Computed values

Compound	Symmetry	Functional	Result
Ca3Cu3Zn	Cmcm	r2SCAN	interband ε2 (3 eV) 4.2; interband ε2 (5 eV) 3.5
LaMg2GeSi	I4mm, No. 107	r2SCAN	interband ε2 (0.5 eV) 26; interband ε2 (0.75 eV) 28; interband ε2 (1 eV) 16; interband ε2 (1.25 eV) 11; interband ε2 (1.5 eV) 12; interband ε2 (2 eV) 18
ScPd6Al5	Cmmm, No. 65	r2SCAN	interband ε2 (3 eV) 8.8; interband ε2 (5 eV) 7.6
TaNb14W	Cmmm, No. 65	r2SCAN	interband ε2 (3 eV) 19; interband ε2 (5 eV) 24
Pd5In	Cmmm, No. 65	r2SCAN	interband ε2 (0.5 eV) 76; interband ε2 (0.75 eV) 52; interband ε2 (1 eV) 44; interband ε2 (1.25 eV) 35; interband ε2 (1.5 eV) 26; interband ε2 (2 eV) 17
Hf3Ni2Zn9	Immm	r2SCAN	interband ε2 (0.5 eV) 61; interband ε2 (0.75 eV) 49; interband ε2 (1 eV) 44; interband ε2 (1.25 eV) 32; interband ε2 (1.5 eV) 25; interband ε2 (2 eV) 16
Fe2Ir	Cmcm, No. 63	r2SCAN	interband ε2 (0.5 eV) 56; interband ε2 (0.75 eV) 38; interband ε2 (1 eV) 30; interband ε2 (1.25 eV) 25; interband ε2 (1.5 eV) 25; interband ε2 (2 eV) 21
La6In5Ge	Cmmm	r2SCAN	interband ε2 (0.5 eV) 56; interband ε2 (0.75 eV) 52; interband ε2 (1 eV) 31; interband ε2 (1.25 eV) 24; interband ε2 (1.5 eV) 24; interband ε2 (2 eV) 24
Ba4PI3	Cmmm, No. 65	r²SCAN+rVV10	interband ε2 (3 eV) 2.3; interband ε2 (5 eV) 3.0
Rh5Sn	Cmmm	r2SCAN	interband ε2 (3 eV) 16; interband ε2 (5 eV) 5.7
Pd3Bi2Sb2	C2/m	r2SCAN	interband ε2 (0.5 eV) 99; interband ε2 (0.75 eV) 70; interband ε2 (1 eV) 53; interband ε2 (1.25 eV) 36; interband ε2 (1.5 eV) 27; interband ε2 (2 eV) 19
LaMg3Al2	Immm, No. 71	r2SCAN	interband ε2 (3 eV) 12; interband ε2 (5 eV) 4.3